We ran r2SCAN meta-GGA on La2Fe4AsPN2 (Amm2) and found that its heat of formation is -0.82 eV atom⁻¹.

When In3Ga3P4Sb2 (Cm) is calculated with DFT (PBEsol), the average volume per atom is 25.3 Å³/atom.

We ran r²SCAN+D3(BJ) on Se substituting for S (site 1 of 6) in Sb2S3 (P-1) (1 in 24) and found that its lattice constant a is 6.207 Å, its unit cell dimension b is 8.869 Å, its lattice constant c is 10.76 Å, its mean distance between the dopant and its 2 nearest neighbours is 2.588 Å and its ΔV_atom/V_atom is 0.734 %.

We ran vdW-DF-cx on an atomically thin sheet of ScSbSe3 (P21/m) (1-layer-thick film) and found that its electron affinity χ is 4.72 eV.

When a neutral Mo monovacancy (V_Mo) in CaMo2O4 (Cmcm) (42-atom host supercell) is calculated with r²SCAN+D3(BJ), the density of states N(E) averaged over approximately E_F ± 0.4 eV is 0.353 states/eV per atom.

When a sheet of NiPSe3 (C2/m) (1 layer) is calculated with r²SCAN+rVV10 (remark: not the ground state), the cleaving energy is 0.29 J/m^2.

When Ca8Mg2In (Imm2) is calculated with HSE06 hybrid DFT, the density of states N(E) averaged over approximately E_F ± 0.4 eV is 0.673 states/eV per atom.

When a neutral Na interstitial in NaAlP2S6 (Fdd2) (40-atom cell) is calculated with r2SCAN meta-GGA, the max. displacement of host atoms is 0.166 Å.

When the (100) surface of MgNiO3 (Pnma) (7.7 Å film) is calculated with HSEsol, the calculated min. direct gap is 1.110 eV.

When BaScCuSe3 (Cmcm) is calculated with DFT (PBEsol), the bulk elastic modulus is 56 GPa.

When TiNb2Sn (110) (F-43m) (film thickness 7.0 Å) is calculated with DFT (PBEsol), the E_vac − E_F is 4.37 eV.

When La2Au4Ag3 (Fmmm) is calculated with DFT (PBEsol), the minimum optical phonon frequency ω_min at the Γ point (imaginary modes negative) is 29.54 1/cm.